Calculations on the etch step *RuCl + *Cl → RuCl2(g) (the Ru is an adatom, and takes Cl from the terrace) on RuAl(110) with 6.0 Cl per square nanometre adsorbed on its terrace (1.00 nm² cell) with r2SCAN+rVV10 (remark: not checked against measurements; its electronic state is in doubt; r2SCAN+rVV10's magnetism here may be an artefact; the open-shell product is less sure) yield a ΔE to the separated products of 4.33 eV, a desorption energy of the volatile product of 4.13 eV and a desorption energy of the gas-phase product from its most stable adsorbed configuration found of 4.35 eV. With G0W0 from r2SCAN + r2SCAN+rVV10 relaxation energies, we obtain for a bismuth dopant on a molybdenum site (Bi$_\text{Mo}$) in 2H-MoSe$_{2}$ (remark: not converged with the cell's size; spin-orbit coupling matters here, and is left out; a charge may not be stable; not checked against measurements) a (-1/-2) level relative to the valence band maximum of 1.15 eV. With harmonic transition-state theory on optB88-vdW//rev-vdW-DF2, we obtain for the elementary step CH$_{2}$CH(O)CCH* + * → CHCCH(CH)O* + H* on Ir(100) (remark: the same calculation in rev-vdW-DF2 missed its lab check on barriers) a log10 of the rate constant of the forward reaction in s⁻¹ at 200 °C of 8.9, a log10 of the rate constant of the forward reaction in s⁻¹ at 300 °C of 9.7, a log10 of the rate constant of the forward reaction in s⁻¹ at 400 °C of 10.2 and a log10 of the reverse rate coefficient in s⁻¹ per surface site at 300 °C, for unit coverages of the reacting species of 7.3. Calculations on the gas-phase proton-transfer reaction GeH$_{4}$ + CH$_{3}$CH$_{2}$OH → GeH$_{3}$OCH$_{2}$CH$_{3}$ + H$_{2}$ with ωB97M-V//ωB97X-D3(BJ) yield a κ$_{Eckart}$ (highest TS, 100 °C) of 3.9, a κ$_{Eckart}$ (highest TS, 200 °C) of 2.1, a κ$_{Eckart}$ (highest TS, 300 °C) of 1.6 and a κ$_{Eckart}$ (highest TS, 400 °C) of 1.4. With r2SCAN on PBEsol geometries, we obtain for amorphous Ta$_{36}$Si$_{24}$C$_{40}$ (a-Ta$_{36}$Si$_{24}$C$_{40}$) (melt-quenched) (remark: some light atoms bonded to each other; a learned potential made the glass) an electronic density of states at the Fermi energy of 0.30 states/(eV atom). Calculations on the second intermediate (Int2) for HF$_{2}$⁻ attack on Sn(OH)F$_{2}$-OSn(OH)$_{3}$ (a cluster representing SnO$_{2}$) leading to Sn–O bond rupture in water (3 further explicit waters, etchant at 1 mol/L, a path on which the metal first binds the new group; at this point: with the bond whole and a new group other than water on the metal) with ωB97M-V/SMD//B3LYP-D4 yield a bond order (Wiberg) of the Sn–O linkage to the departing fragment of 0.41, an IAO-derived charge of the tin center of 2.10 e and an IAO charge on the leaving O of -0.86 e. With harmonic transition-state theory on RPBE//rev-vdW-DF2, we obtain for the reaction (CH3)3CNH2* → CH3C(CH2)(CH3)NH2* + H* on Ru(0001) precovered with 2.0 CH2CHCHCH2 per nm² (1.02 nm² cell) (remark: any barrier to entering the layer is left out; may be too fast, as any rise to the separated fragments isn't counted) a log10 of the reactive sticking coefficient at 300 °C, neglecting site blocking by the layer of -15.5. Calculations on a pair made of a germanium dopant on an aluminum site and a silicon dopant on an aluminum site (Ge$_\text{Al}$–Si$_\text{Al}$) in α-Al$_{2}$O$_{3}$ (R-3c) (charge -1, spin 1/2, about C3 symmetry, nucleus: O with 3 Al at 1.80 to 1.87 Å and 1 Ge at 2.04 Å, 2.04 Å from the atom with the most spin, mean of 3 alike) with r2SCAN on HSE06 geometries (remark: this charge is never the stable one) yield a ¹⁷O quadrupole coupling constant of -2.23 MHz and a N↑ − N↓ in the atom's Voronoi cell of 0.024 electrons. Calculations on a Ga vacancy near the Al$_{2}$SiO$_{5}$/GaN(0001) interface (3.5 Å into the GaN from interface 1, the Ga face, (0001), of GaN against Al2SiO5, at a site bonded to 4 N) with HISS (remark: one site in one model; the defect moves or rebonds away from this site; includes a wider rearrangement of the stack; not converged with the cell's size; the same calculation in HSE06 missed its lab check) yield an ε(+3/+2) − E$_{VBM}$, GaN of 1.78 eV and an ε(+2/-2) − E$_{VBM}$, GaN of 2.33 eV. With PBEsol on rescaled r2SCAN geometries, we obtain for a free-standing 0.78 nm thick (110) film of TaN (Fm-3m) (5 atomic layers, 300 K, current along [1-10]) (remark: not checked against measurements) a conductance per unit width in the ballistic limit (Fermi energy shifted by -0.2 eV) of 7.99 G₀/nm, a conductance per unit width in the ballistic limit (Fermi energy shifted by -0.1 eV) of 7.79 G₀/nm, a conductance per unit width in the ballistic limit (Fermi energy shifted by +0.1 eV) of 7.95 G₀/nm and a conductance per unit width in the ballistic limit (Fermi energy shifted by +0.2 eV) of 8.01 G₀/nm. With G0W0@ωB97X-D3(BJ)//ωB97X-D3(BJ), we obtain for gaseous InMeF2 (name: difluoro(methyl)indium) (remark: not checked against measurements) an ionization energy of occupied level 2, counted from the highest, degenerate levels grouped of 13.3 eV, an ionization energy of occupied level 3, counted from the highest, degenerate levels grouped of 13.7 eV, an ionization energy of occupied level 4, counted from the highest, degenerate levels grouped of 15.3 eV, an ionization energy of occupied level 5, counted from the highest, degenerate levels grouped of 15.5 eV, an ionization energy of occupied level 6, counted from the highest, degenerate levels grouped of 23.1 eV and an ionization energy of occupied level 7, counted from the highest, degenerate levels grouped of 25.6 eV. Calculations on SiH2Cl2 adsorbed on Si-terminated IrSi(011) (axes b < a < c) precovered with 4.4 PF3 per nm² (1.57 nm² cell) with optB88-vdW//rev-vdW-DF2 (remark: the same calculation in rev-vdW-DF2 missed its lab check on clean surfaces; an adsorbed state may be short-lived) yield a change in E$_{ads}$ with respect to the pristine surface (positive = less strongly bound) of 0.02 eV. With HSE06 on r2SCAN geometries, we obtain for a Ga atom (bonded to 4 O at 1.80 to 1.89 Å) in amorphous In-Ga-Zn oxide (In:Ga:Zn = 2:1:2) (defect-free, quenched sample 7) (remark: such values missed their lab check; a learned potential made the glass) a gallium-71 quadrupolar coupling C_Q of 15.9 MHz. Calculations on the band of the O-H stretch of OH bonded to two Hf (the higher in wavenumber of 2 such; one mode per cell) at the reacting site after the step O-H* + O-MoO2Cl* → (O)2MoO2* + HCl (earlier: MoO2Cl2 binds at O-H and loses Cl as HCl) on hydroxylated monoclinic HfO$_{2}$(001) slab carrying 7.6 bridging OH groups per square nanometer (1.1 nm² cell) with PBEsol (remark: the product may have lower forms) yield a bond length averaged over the stretching bonds of 0.969 Å. With LAK on r2SCAN geometries, we obtain for a Ga atom (with a share of the trapped electrons; neighbours O at 1.89, 1.90 and 1.90 Å; nearest metal Zn at 2.42 Å; 1.62 Å from the defect) at an O vacancy (charge 0; the missing O was bonded to 1 Ga and 3 Zn; nearest metals Zn at 1.6 Å, Ga at 1.6 Å, Zn at 2.4 Å, Zn at 2.4 Å and Ga at 3.2 Å) in amorphous Ga-Zn-O with Ga:Zn = 1:5 (remark: such values missed their lab check; a learned potential made the glass) a gallium-71 quadrupolar coupling C_Q of -23.7 MHz and an EFG asymmetry parameter η of 0.60. With HSE06 on r2SCAN geometries, we obtain for S-doped 3C-SiC (F-43m) with 3.12% of the C sites substituted (1.5×10²¹ cm⁻³) (periodic array of neutral dopants, at the undoped r2SCAN lattice, no spin-orbit coupling) (remark: not checked against measurements; the mass is rough, as the band is strongly mixed) a Fermi-surface band velocity as a fraction of the undoped band's, corrected for folding by the dopant superlattice of 1.04. With r2SCAN+rVV10, we obtain for the band of the symmetric Si-C stretch of CH3 bonded to Si (one mode per cell) at the reacting site after the step SiMe3(NMe2) → SiMe3* + NMe2* on Mo(110)-(2×1)-O with O in threefold hollows at half-monolayer coverage (1.1 nm² cell) (remark: not checked against measurements; the product may have lower forms) a surface-normal component of the infrared intensity per cell of 0.3 km/mol. With r2SCAN, we obtain for tetragonal Ti-Al compound TiAl (P4/mmm) (L10 structure, in biaxial tension in (001), equal strains in the plane, free along its normal) (remark: run without spin, though a magnetic state lies lower at the highest stress) a minimum phonon frequency over q-points commensurate with a small supercell at a biaxial strain of 4% (excluding acoustic modes at Γ, imaginary given as negative) of 3.49 THz and a minimum phonon frequency over q-points commensurate with a small supercell at a biaxial strain of 6% (excluding acoustic modes at Γ, imaginary given as negative) of 1.88 THz. With RPBE//r2SCAN+rVV10, we obtain for the reaction GeH3SiH3(g) → GeH2SiH3* + H* (dissociative adsorption) at the two atoms of one dimer (bare Ge and bare Ge) on 2×1-reconstructed clean Ge(001) (2.56 nm² cell) (remark: r2SCAN+rVV10 missed its lab check on barriers) an activation barrier relative to the adsorbed state of 0.49 eV, a ΔE‡ measured from the infinitely separated reactants of 0.68 eV, a reverse barrier of 1.58 eV and an overall energy barrier (largest rise from any state to a later one) of 0.68 eV. Calculations on P21/c Hf$_{0.5}$Zr$_{0.5}$O$_{2}$ with 6.25% of the cations replaced by Er, charge-balanced by O vacancies at 1.56% site concentration (clamped to the polar phase's (001) plane at +2% biaxial strain, in its own lowest orientation, one quasi-random Hf15Zr15Er2O63 cell) with HSE06 on r2SCAN+rVV10 geometries (remark: not checked against measurements; 4f levels left out) yield a highest occupied energy level vs. that of the ferroelectric Pca2_1 film, aligned on the anions of 0.10 eV and a conduction band edge relative to that of the polar Pca21 film, with levels aligned at the anions of 0.42 eV. Calculations on a free-standing (111) film of 10 cation layers cut from polar orthorhombic (Pca21) Hf0.5Zr0.5O2 (polar axis c, Hf and Zr in alternate planes, with 1 × (OH⁻ added on the positive face and H⁺ added on the negative face) per 45 Å² cell) with one-shot HSE06 on r2SCAN+rVV10 orbitals and geometries (remark: not checked against measurements; sensitive to the arrangement of H; the k-mesh can miss a band edge) yield an electron affinity E$_{vac}$ − E$_{C}$ (bulk E$_{C}$, surface with positive bound polarization charge) of 2.14 eV and an E$_{ea}$ relative to the bulk conduction-band edge (negatively polarised face) of 1.19 eV. Calculations on the ligand transfer O* + COF2 → O-COF* + F*, which hands F to a top Zr atom (originally bonded to 6 O) on bare monoclinic ZrO2(-111) (1.33 nm² cell) with r2SCAN+rVV10 (remark: the saddle covers only a later part of the step) yield a TS Bader partial charge on the reacting Zr atom of 2.69 e, a TS Bader partial charge on the reacting O atom of -1.29 e, a TS Bader partial charge on the reacting C atom of 2.37 e and a TS Bader partial charge on the reacting F atom of -0.65 e. Calculations on an ordered monolayer of the aminosilane C12H29NSi (O-H* + R-SiMe2(NMe2) → O-SiMe2R* + HNMe2, R = octyl) on hydroxylated wurtzite ZnO(0001), with 5.6 bridging OH per nm² with rev-vdW-DF2 (remark: not checked against measurements; the polar slab has an unscreened field; a small difference, which magnifies errors) yield an energy change per molecule added on taking the packing density from 2.22 to 2.77 per nm² (negative if energy is released) of -1.3 eV. Calculations on a Ga atom (bonded to 4 O at 1.81 to 1.86 Å) in amorphous 1:1:2 indium-gallium-zinc oxide (defect-free, quenched sample 7) with HSE06 on r2SCAN geometries (remark: such values missed their lab check; a learned potential made the glass) yield a gallium-71 quadrupolar coupling C_Q of 10.0 MHz.